We ran r²SCAN with semicore states on an O atom (bonded to 2 Ga and 1 Zn at 1.88 to 1.98 Å) in InGaZnO4 in a low-density amorphous state at 5.24 g/cm³ (defect-free quenched configuration #2) (remark: such values missed their lab check; a learned potential made the glass) and found that its NQCC C_Q for ¹⁷O is 5.30 MHz.